Simulation summary

orthorhombic PbZrO3 (lead(II) zirconate) [Pbam, No. 55], cobalt replacing zirconium (Co_Zr), in the growth that favours it most, with chemical potentials relative to the elements of -1.77 eV for Co and -9.04 eV for Zr
functional: r²SCAN with HSE06 band edges
remark: not checked against measurements
defect formation energy of the +6 charge state for EF at the valence band edge: -1.16 eV
defect formation energy of the +5 charge state for EF at the valence band edge: -0.60 eV
defect formation energy of the +4 charge state for EF at the valence band edge: 0.09 eV
defect formation energy of the +3 charge state for EF at the valence band edge: 0.54 eV
defect formation energy of the +1 charge state for EF at the valence band edge: 1.24 eV
defect formation energy of the 0 charge state for EF at the valence band edge: 1.86 eV

rhombohedral LaAlO3 [R-3c], interstitial Cl, in the growth that favours it most, with chemical potentials relative to the elements of -1.27 eV for Cl
functional: r²SCAN with HSE06 band edges
remark: a lower state may be missing; not checked against measurements
defect formation energy of the +3 charge state for EF at the valence band edge: 4.49 eV

ScAl7N8 [Cm], interstitial Ag, an ordered alloy, in the growth that favours it most, with chemical potentials relative to the elements of 0 eV for Ag
functional: r²SCAN with HSE06 band edges
remark: a lower state may be missing; the defect may not keep this charge in a larger cell; an unsure finite-size correction; not checked against measurements
defect formation energy of the +4 charge state for EF at the valence band edge: 2.96 eV

rhombohedral dibismuth tritelluride, interstitial sodium atom (Na_i), in the growth that favours it most, with chemical potentials relative to the elements of -1.67 eV for Na
functional: r²SCAN+rVV10 with HSE06 band edges
remark: a lower state may be missing; not checked against measurements
defect formation energy of the +1 charge state for EF at the valence band edge: -0.03 eV
defect formation energy with EF halfway between the VBM and CBM: 0.39 eV

fluorite calcium difluoride, interstitial chlorine atom (Cl_i), in the growth that favours it most, with chemical potentials relative to the elements of -1.2 eV for Cl
functional: r²SCAN with HSE06 band edges
remark: a lower state may be missing; the guest may have taken a host atom's site; an unsure finite-size correction; not checked against measurements
defect formation energy of the +3 charge state for EF at the valence band edge: -0.07 eV

zinc blende gallium monophosphide [F-43m, No. 216], scandium replacing gallium (Sc_Ga), in the growth that favours it most, with chemical potentials relative to the elements of -3.39 eV for Sc and -1.05 eV for Ga
functional: r²SCAN with HSE06 band edges
remark: not checked against measurements
defect formation energy of the 0 charge state for EF at the valence band edge: 1.79 eV
defect formation energy of the -1 charge state for EF at the valence band edge: 4.09 eV
defect formation energy with EF halfway between the VBM and CBM: 1.79 eV

luzonite-type Ga0.75Al0.25As, silver replacing aluminum (Ag_Al), an ordered alloy, in the growth that favours it most, with chemical potentials relative to the elements of 0 eV for Ag and -1.25 eV for Al
functional: r²SCAN with HSE06 band edges
remark: not converged with the cell's size; not checked against measurements
defect formation energy of the +1 charge state for EF at the valence band edge: 1.86 eV

zinc blende ZnS [F-43m, No. 216], carbon replacing zinc (C_Zn), in the growth that favours it most, with chemical potentials relative to the elements of 0 eV for C and -1.97 eV for Zn
functional: r²SCAN with HSE06 band edges
remark: the defect may not keep this charge in a larger cell; an unsure finite-size correction; not checked against measurements
defect formation energy of the -3 charge state for EF at the valence band edge: 14.52 eV

ferroelectric lithium metatantalate, interstitial cobalt atom (Co_i), in the growth that favours it most, with chemical potentials relative to the elements of 0 eV for Co
functional: r²SCAN with HSE06 band edges
remark: a lower state may be missing; not checked against measurements
defect formation energy of the +4 charge state for EF at the valence band edge: -9.21 eV
defect formation energy of the +3 charge state for EF at the valence band edge: -7.95 eV
defect formation energy of the +2 charge state for EF at the valence band edge: -5.04 eV
defect formation energy of the +1 charge state for EF at the valence band edge: -1.56 eV
defect formation energy with EF halfway between the VBM and CBM: 0.20 eV

zinc blende cadmium(II) telluride [F-43m, No. 216], interstitial aluminum atom (Al_i), in the growth that favours it most, with chemical potentials relative to the elements of 0 eV for Al
functional: r²SCAN+rVV10 with HSE06 band edges
remark: a lower state may be missing; the guest may have taken a host atom's site; not checked against measurements
defect formation energy of the +2 charge state for EF at the valence band edge: 0.13 eV
defect formation energy of the +1 charge state for EF at the valence band edge: 0.93 eV
defect formation energy with EF halfway between the VBM and CBM: 1.71 eV

B1 lead monoselenide, interstitial aluminum atom (Al_i), with chemical potentials relative to the elements of 0 eV for Al
functional: r²SCAN+rVV10 with HSE06 band edges
remark: a lower state may be missing; not checked against measurements
defect formation energy of the +3 charge state for EF at the valence band edge: -0.88 eV
defect formation energy with EF halfway between the VBM and CBM: 0.20 eV

ferroelectric strontium bismuth tantalum oxide, gallium replacing strontium (Ga_Sr), in the growth that favours it most, with chemical potentials relative to the elements of -1.84 eV for Ga and -5.01 eV for Sr
functional: r²SCAN with HSE06 band edges
remark: not checked against measurements
defect formation energy of the +1 charge state for EF at the valence band edge: -0.61 eV
defect formation energy of the 0 charge state for EF at the valence band edge: 2.63 eV
defect formation energy of the -1 charge state for EF at the valence band edge: 5.53 eV
defect formation energy with EF halfway between the VBM and CBM: 1.27 eV